| compound | space group | case | functional | remark | result |
|---|---|---|---|---|---|
| trigonal barium silicide | P-3m1, No. 164 | - | LDA | - | N(E) within ~0.2 eV of E_F 0.336 states/eV per atom |
| Pt3Pd2 | C2/m | (100) surface, 4.0 Å film | vdW-DF-C09 | - | N(E) within ~0.2 eV of E_F 1.491 states/eV per atom |
| orthorhombic TiW2 | Cmmm, No. 65 | (0 1 0) facet, 13.5 Å film | GGA-PBE | - | N(E) within ~0.2 eV of E_F 1.063 states/eV per atom |
| hexagonal NbCu | P63/mmc, No. 194 | (10-10) facet, 13.8 Å film | GGA-PBEsol | - | N(E) within ~0.2 eV of E_F 0.702 states/eV per atom |
| Pb3C2Ge | P3m1 | (11-20) surface, 7.8 Å film | WC | - | N(E) within ~0.2 eV of E_F 0.382 states/eV per atom |
| tetragonal Li2MnCoAs2 | P-4m2, No. 115 | - | GGA-PBE | doubtful | N(E) within ~0.2 eV of E_F 0.610 states/eV per atom; near-E_F spin polarization -7.88 %; largest single-site spin moment (m_max) 2.417 μB |
| monoclinic Cu3Al4 | C2/m, No. 12 | (1 0 0) facet, 4.4 Å film | r²SCAN | - | N(E) within ~0.2 eV of E_F 0.333 states/eV per atom |
| orthorhombic MnCo2Ni | Pmm2, No. 25 | (1 1 0) facet, 4.1 Å film | r2SCAN+rVV10 | - | N(E) within ~0.2 eV of E_F 0.740 states/eV per atom; near-E_F spin polarization -60.54 %; largest single-site spin moment (m_max) 3.806 μB |
| orthorhombic HfTiSi | Cmcm, No. 63 | (0 0 1) facet, 6.4 Å film | GGA-PBE | - | N(E) within ~0.2 eV of E_F 1.304 states/eV per atom |
| dhcp copper | - | (10-10) facet, 4.5 Å film | rSCAN | doubtful: the k-mesh, or the interpolation on it, may be too coarse | N(E) within ~0.2 eV of E_F 0.335 states/eV per atom |
| C54 TiSi2 | Fddd | (100) surface, 3.6 Å film | LDA | - | N(E) within ~0.2 eV of E_F 0.656 states/eV per atom |
| NbMoN2 | P-6m2 | (11-20) surface, 8.9 Å film | GGA-PBE | - | N(E) within ~0.2 eV of E_F 0.427 states/eV per atom |
| monoclinic Au2InSb | P21/m, No. 11 | (1 0 0) facet, 11.2 Å film | WC | doubtful | N(E) within ~0.2 eV of E_F 0.384 states/eV per atom |
| rhombohedral ZrTiC2 | R-3m, No. 166 | (11-20) facet, 9.6 Å film | GGA-PBEsol | - | N(E) within ~0.2 eV of E_F 0.367 states/eV per atom |
| monoclinic HfTaSe4 | C2/m, No. 12 | nanosheet, 1 layer | LDA | doubtful | N(E) within ~0.2 eV of E_F 0.398 states/eV per atom |
| monoclinic Pd2Au3Ag | C2/m, No. 12 | (1 0 0) facet, 6.9 Å film | r²SCAN | doubtful | N(E) within ~0.2 eV of E_F 0.427 states/eV per atom |
| monoclinic TaMo2S5Se | Cm, No. 8 | nanosheet, 1 layer | PBE+D3(BJ) | - | N(E) within ~0.2 eV of E_F 0.372 states/eV per atom |
| rhombohedral lithium iron dioxide (LiFeO2) | R-3m, No. 166 | (11-20) facet, 8.4 Å film | r²SCAN | - | N(E) within ~0.2 eV of E_F 0.419 states/eV per atom; near-E_F spin polarization 25.75 %; largest single-site spin moment (m_max) 3.602 μB |
| hexagonal NbW2CN2 | P-6m2, No. 187 | (11-20) facet, 8.7 Å film | LDA | - | N(E) within ~0.2 eV of E_F 0.368 states/eV per atom |
| monoclinic Ti2Sn2MoSe10 | C2, No. 5 | nanosheet, 1 layer | rev-vdW-DF2 | - | N(E) within ~0.2 eV of E_F 0.519 states/eV per atom |
| tetragonal WCoCuAl | P4mm, No. 99 | (1 1 0) facet, 3.9 Å film | LDA | - | N(E) within ~0.2 eV of E_F 0.933 states/eV per atom; near-E_F spin polarization -46.32 %; largest single-site spin moment (m_max) 0.750 μB |
| trigonal NbWCN | P3m1, No. 156 | (11-20) facet, 4.4 Å film | r2SCAN+SOC | - | N(E) within ~0.2 eV of E_F 0.723 states/eV per atom |
| beta-GaCo | - | (1 1 0) facet, 16.3 Å film | LDA (VWN) | - | N(E) within ~0.2 eV of E_F 0.599 states/eV per atom |
| monoclinic PtPdGeSi | P21/m, No. 11 | - | RPBE | - | N(E) within ~0.2 eV of E_F 0.277 states/eV per atom |
| orthorhombic HfWO4 | Cmmm, No. 65 | (0 1 0) facet, 7.0 Å film | r²SCAN | - | N(E) within ~0.2 eV of E_F 0.562 states/eV per atom |
| gold (Au) | - | (1 1 1) facet, 21.6 Å film | GGA-PBE | - | N(E) within ~0.2 eV of E_F 0.306 states/eV per atom |
| antifluorite dimagnesium stannide | Fm-3m, No. 225 | (1 1 0) facet, 11.9 Å film | GGA-PBEsol | doubtful | N(E) within ~0.2 eV of E_F 0.059 states/eV per atom |
| orthorhombic Pd2GeSi | Pmn21, No. 31 | (0 1 0) facet, 11.6 Å film | r²SCAN | - | N(E) within ~0.2 eV of E_F 0.461 states/eV per atom |
| MoReSe4 | Cm | sheet, 2 layers | rev-vdW-DF2 | - | N(E) within ~0.2 eV of E_F 0.445 states/eV per atom |
| WMo | Cmmm | - | r2SCAN+SOC | - | N(E) within ~0.2 eV of E_F 0.468 states/eV per atom |
| GaSe | P63/mmc | - | GGA-PBE | - | N(E) within ~0.2 eV of E_F 0.300 states/eV per atom; mean carrier speed at the Fermi energy 8.001 10⁵ m/s |
| titanium(III) nitride (TiN) | - | (0 0 1) facet, 19.1 Å film | WC | - | N(E) within ~0.2 eV of E_F 0.411 states/eV per atom |